Q: What does HSE06+D3 give for a nanosheet of rhombohedral InSe (3-layer slab)?
A: The VBM depth below vacuum is 5.99 eV.

Task: estimate the rMS-RPBEl result for the (101) surface of RuNi2Al3 [P4/mmm] (5.6 Å film) (remark: doubtful: it includes the strain energy of another functional's geometry).
Answer: surface energy per unit area 2.58 J m⁻²

Task: estimate the DFT-PBEsol result for a neutral H interstitial in Ba2VPO7 [Cm] (33-atom cell).
Answer: total magnetic moment per cell 1 Bohr magnetons and maximum atom-resolved spin moment 0.667 Bohr magnetons

Task: estimate the mBEEF result for Ta2Pd [P4/nmm].
Answer: density of states within about 0.4 eV of the Fermi energy 0.767 states/eV per atom